Within r²SCAN, LaYO₃ (P-6m2) is found to have a formation energy of -3.57 eV/atom.
Within GGA-PBEsol, Ca₄PBiO (I4mm) (remark: doubtful) is found to have a static dielectric constant of 24.2.
Within revM06, ThTeF₂ (Pmmn) is found to have a calculated smallest direct gap of 3.699 eV.
Within SG4, K₂GaF₅ (P4/mmm) is found to have a volume of 17.5 Å³/atom.
Within GGA-PBEsol, Ca₂Zn₂OSe₂F₂ (I4/mmm) is found to have a formation energy of -2.12 eV/atom.
Within PET-OMat-S (machine-learned potential), MgCu₂GeSe₄ (I-42m) (uniaxial [001] strain of +3%) is found to have a lowest optical phonon at the zone centre (negative if imaginary) of 57.55 cm⁻¹.
Ba₂SrMn₂O₈ (R-3m) was studied in r²SCAN+rVV10, where its electron effective mass equals 1.56 m_e.
Ca₂Sn₃PbTe₆ (C2) was studied in HSE, where its mean distance from Pb to its 6 nearest neighbours equals 3.243 Å and its mean distance from Sn to its 6 nearest neighbours equals 3.195 Å.